When substitutional Mn on the Zn site (site 4 of 5) in CdZn$_5$O$_6$ [Pm] (1 in every 10 substituted) is calculated with DFT (PBEsol) (remark: doubtful: the moment doesn't fit the electron count, so bands are partly filled on this k-mesh), the total magnetic moment per cell is 4.889 μB and the largest single-site spin moment (m$_{max}$) is 3.817 μB.
We ran DFT (PBEsol) on NbAu$_2$ [Cmcm] and found that its E$_{form}$ is -0.14 eV per atom.
When bixbyite In2O3 [Ia-3] is calculated with r2SCAN meta-GGA, the cell parameter a is 10.16 Å. Measurements on In2O3 (Ia-3) find a = 10.117 Å (C-rare earth, 298 K).
When As substituting for S in CdHg3STe3 [Amm2] (1 in 4) is calculated with HSE06 hybrid DFT, the computed E$_{gap}$ (HOMO-LUMO) is 0.000 eV.
When substitutional vanadium on the Hf site in HfO$_2$ [P4$_2$/nmc] (1 in every 16 substituted) is calculated with r2SCAN meta-GGA, the total magnetic moment per cell is 1 μB and the largest single-site spin moment (m$_{max}$) is 0.818 μB.
We ran r2SCAN meta-GGA on Nb$_3$Au (110) [P4/mmm] (7.1 Å thick) and found that its density of states N(E) averaged over approximately E$_F$ ± 0.2 eV is 0.884 states/eV per atom.
We ran MACE-MPA-0 (machine-learned potential) on Ag$_2$Cu$_7$ (110) [Immm] (6.3 Å thick) and found that its surface energy per unit area is 1.04 J/m².
We ran HSE06 hybrid DFT on substitutional P on the As site (site 4 of 4) in In$_5$Al$_2$N$_3$As$_4$ [R3m] (P doping level: 25%) and found that its density of states N(E) averaged over approximately E$_F$ ± 0.4 eV is 0.042 states/eV per atom.
We ran PBEsol+DMFT on the neutral Se vacancy (3-fold site) in Mn$_4$CrSe$_8$ [R$\bar{3}$m] (simulation box of 26 atoms) and found that its largest screened d-shell local moment in the paramagnetic phase is 4.176 μB and its largest instantaneous d-shell magnetic moment is 4.258 μB.
When SrAuAg [Pnma] is calculated with SG4, the computed band gap E$_g$ is 0.00 eV.
When α-cristobalite GeO$_2$ is calculated with r2SCAN meta-GGA, the computed max. energy gap near E$_F$ is 4.075 eV and the computed E$_{gap}$ (HOMO-LUMO) is 4.075 eV. Measurements on GeO2 (rutile, P42/mnm) find a band gap of 4.6 eV.
We ran DFT (PBEsol) on Zr$_4$ZnSb (101) [P4/mcc] (4.3 Å thick) and found that its work function is 3.89 eV.
When Ti$_2$NbGe$_6$ (001) [C222] (20.2 Å thick) is calculated with HSEsol, the density of states N(E) averaged over approximately E$_F$ ± 0.2 eV is 0.391 states/eV per atom.
When substitutional Ga on the Ge site in Ti$_3$Ir$_2$Ge$_3$ [P$\bar{6}$2m] (1 in every 9 substituted) is calculated with r2SCAN+D3(BJ), the density of states N(E) averaged over approximately E$_F$ ± 0.4 eV is 0.585 states/eV per atom.
When ordered LaP$_{0.2}$As$_{0.8}$ (100) [Immm] (4.3 Å thick) is calculated with HSE06 hybrid DFT (remark: doubtful: it includes the strain energy of another functional's geometry), the surface energy per unit area is 0.98 J/m².
We ran r2SCAN+rVV10 on substitutional Zn on the Pt site (next to 4 Au and 8 Pt) in CrPt$_6$Au [P4/mmm] (1 in every 24 substituted) and found that its substitution energy E$_{sub}$ is -1.02 eV.
When substitutional I on the Cl site (site 2 of 3) in Cs$_5$Nb$_2$S$_4$Cl$_9$ [Immm] (1 in every 18 substituted) is calculated with AM05, the computed max. energy gap near E$_F$ is 1.833 eV and the computed E$_{gap}$ (HOMO-LUMO) is 1.833 eV.
We ran r2SCAN meta-GGA on ordered InP$_{0.25}$Sb$_{0.75}$ (11$\bar{2}$0) [R3m] (6.7 Å thick) and found that its ionization energy is 4.96 eV.
We ran r2SCAN meta-GGA on NiAgCu$_2$Al$_6$ [Cm] and found that its E$_{form}$ is -0.26 eV per atom.
We ran HLE17 on a (10$\bar{1}$1) surface slab of LaZn$_2$As$_2$ (around 10 Å in thickness, indices relative to the ordered structure's axes) and found that its density of states N(E) averaged over approximately E$_F$ ± 0.2 eV is 0.718 states/eV per atom.
When Zr$_4$ZnGa [P4/mcc] is calculated with MS-PBEl, the density of states N(E) averaged over approximately E$_F$ ± 0.4 eV is 1.178 states/eV per atom.
We ran HSE06 hybrid DFT on InAlBP$_3$ (11$\bar{2}$0) [P3m1] (9.3 Å thick) and found that its ionization energy is 5.47 eV.
When TiRuPtAl (110) [P4mm] (8.9 Å thick) is calculated with r2SCAN+D3(BJ), the work function is 4.59 eV.
We ran r2SCAN meta-GGA on V$_3$Cr$_4$ [R3m] and found that its cell parameter a is 4.067 Å, its lattice parameter c is 17.62 Å, its mass density is 7.122 g/cm³, its average nearest-neighbor distance ⟨d$_{NN}$⟩ is 2.464 Å and its shortest nearest-neighbor distance is 2.427 Å.